Computed values

## tetragonal ScPt₅Pd₂ (space group I4/mmm), neutral Sc vacancy, supercell size: 32 atoms, reference: pure elements
MACE-MPA-0 (machine-learned potential) results
defect formation energy: 5.0 eV

## rhombohedral Sc₈P₃Te₃S (space group R3̄m), neutral Te antisite on the Sc site (5-fold site), supercell size: 30 atoms, reference: pure elements
SCAN+rVV10 results
remark: doubtful: it includes the strain energy of another functional's geometry
defect formation energy: -1.1 eV

## BaPd2Al5 (space group Immm), neutral Ba vacancy, 32-atom cell, from the pure elements
DFT-HSE06 results
remark: doubtful: it includes the strain energy of another functional's geometry
defect formation energy: 3.8 eV

## tetragonal Au₄Ag₃Al (space group P4/mmm), neutral Au vacancy (13-fold site), supercell size: 32 atoms, reference: pure elements
PET-OMat-S (machine-learned potential) results
defect formation energy: 0.7 eV

## Ru5Ir (space group P-62m), neutral Ru vacancy (next to 2 Ir and 10 Ru), 36-atom cell, Ir-rich
DFT-r2SCAN results
defect formation energy: 2.5 eV

## tetragonal HfZrCN (space group P4mm), neutral Hf vacancy (next to 4 C and 2 N), supercell size: 48 atoms, reference: pure elements
DFT-HSE06 results
remark: doubtful: it includes the strain energy of another functional's geometry
defect formation energy: 6.2 eV

## CsAgCl3 (space group I4/mmm), neutral C interstitial, 40-atom cell, from the pure elements
DFT-HSE06 results
remark: doubtful: it includes the strain energy of another functional's geometry
defect formation energy: 2.7 eV

## In3Al3P5Sb (space group Cm), neutral P vacancy (site 1 of 5), 36-atom cell, from the pure elements
r2SCAN+D3(BJ) results
defect formation energy: 4.3 eV

## Mg11YCu (space group C2/m), neutral Y-on-Cu antisite, 52-atom cell, from the pure elements
MS-PBEl results
remark: doubtful: it includes the strain energy of another functional's geometry
defect formation energy: 1.2 eV

## monoclinic Ga₃Al₄As₇ (space group Cm), neutral Al vacancy (site 1 of 4), supercell size: 28 atoms, reference: pure elements
SCAN+rVV10 results
remark: doubtful: it includes the strain energy of another functional's geometry
defect formation energy: 4.3 eV

## SnGeSi6 (space group P3m1), neutral Ge-on-Si antisite (site 4 of 6), 32-atom cell, from the pure elements
DFT-PBEsol results
defect formation energy: 0.0 eV

## hexagonal La₂Rh₃Ge (space group P6₃/mmc), neutral Ge vacancy, supercell size: 36 atoms, reference: pure elements
SevenNet-0 (machine-learned potential) results
defect formation energy: 2.9 eV

## rhombohedral Mg₃Ag₂Al₇ (space group R3̄m), neutral Al antisite on the Ag site, supercell size: 48 atoms, reference: pure elements
TM results
remark: doubtful: it includes the strain energy of another functional's geometry
defect formation energy: 0.6 eV

## Ba2SrPbSe4 (space group P2/m), neutral Ba vacancy (site 2 of 2), 32-atom cell, from the pure elements
DFT (LDA) results
remark: doubtful: it includes the strain energy of another functional's geometry
defect formation energy: 7.5 eV

## tetragonal BaTiN₂ (space group P4/nmm), neutral N vacancy (4-fold site), supercell size: 32 atoms, reference: pure elements
r2SCAN+D3(BJ) results
defect formation energy: 3.3 eV

## orthorhombic manganese aluminum germanide (space group Pnma), neutral Mn antisite on the Ge site, supercell size: 24 atoms, reference: pure elements
MS1 results
remark: doubtful: it includes the strain energy of another functional's geometry
defect formation energy: 2.1 eV

## TaNiSi (space group Pnma), neutral Ni-on-Ta antisite, 24-atom cell, from the pure elements
r2SCAN-L results
remark: doubtful: it includes the strain energy of another functional's geometry
defect formation energy: 1.3 eV

## cubic Sr₃MgP (space group Pm3̄m), neutral Sr vacancy, supercell size: 40 atoms, reference: pure elements
DFT-HSE06 results
remark: doubtful: it includes the strain energy of another functional's geometry
defect formation energy: 2.2 eV

## AgAlSe2 (space group R-3m), neutral Se-on-Al antisite, 28-atom cell, from the pure elements
DFT-HSE06 results
remark: doubtful: it includes the strain energy of another functional's geometry
defect formation energy: 4.9 eV

## monoclinic Al₈PAs₅Sb₂ (space group Cm), neutral As antisite on the Al site (site 8 of 8), supercell size: 48 atoms, reference: pure elements
DFT-PBEsol results
defect formation energy: 1.4 eV

## hexagonal Sc₂ZrS₃ (space group P6₃/mmc), neutral S vacancy (next to 6 Sc), supercell size: 36 atoms, reference: pure elements
DFT-HSE06 results
remark: doubtful: it includes the strain energy of another functional's geometry
defect formation energy: 3.9 eV

## trigonal Pt₅S₄Se₅Te (space group P3m1), neutral Se antisite on the S site (site 2 of 4), supercell size: 45 atoms, reference: pure elements
optB88-vdW results
remark: doubtful: it includes the strain energy of another functional's geometry
defect formation energy: 0.3 eV

## tetragonal SrAgO₂ (space group P4/mmm), neutral O vacancy, supercell size: 32 atoms, reference: pure elements
DFT-r2SCAN results
defect formation energy: 1.8 eV

## tetragonal MoNi₆Al (space group P4/mmm), neutral Mo vacancy, supercell size: 32 atoms, reference: pure elements
DFT-r2SCAN results
defect formation energy: 0.9 eV

## RuRhGa2 (space group P4/mmm), neutral Rh-on-Ga antisite, 32-atom cell, from the pure elements
BEEF-vdW results
remark: doubtful: it includes the strain energy of another functional's geometry
defect formation energy: 1.7 eV

## monoclinic SnGe₇ (space group C2/m), neutral Ge antisite on the Sn site, 32-atom cell, Ge-rich growth conditions
OFR2 results
remark: doubtful: it includes the strain energy of another functional's geometry
defect formation energy: 0.1 eV

## monoclinic HfTiMo₂N₂ (space group Pm), neutral Ti antisite on the Hf site, supercell size: 24 atoms, reference: pure elements
DFT-PBEsol results
defect formation energy: -0.3 eV

## cubic Zr₆AgIn (space group Pm3̄), neutral Zr vacancy, supercell size: 32 atoms, reference: pure elements
DFT-HSE06 results
remark: doubtful: it includes the strain energy of another functional's geometry
defect formation energy: 2.5 eV

## Y2Cu2Ga (space group C2/m), neutral Ga-on-Y antisite, 35-atom cell, from the pure elements
DFT-r2SCAN results
defect formation energy: 0.5 eV

## tetragonal NiCuZnAl (space group P4mm), neutral Cu vacancy, supercell size: 32 atoms, reference: pure elements
DFT-r2SCAN results
defect formation energy: 0.6 eV

## monoclinic Hf₃Cu₄Si₄ (space group C2/m), neutral interstitial H atom, supercell size: 33 atoms, reference: pure elements
r2SCAN-L results
remark: doubtful: it includes the strain energy of another functional's geometry
defect formation energy: 0.6 eV

## monoclinic K₂CdSnS₄ (space group C2), neutral S vacancy (site 1 of 2), supercell size: 32 atoms, reference: pure elements
BEEF-vdW results
remark: doubtful: it includes the strain energy of another functional's geometry
defect formation energy: 1.6 eV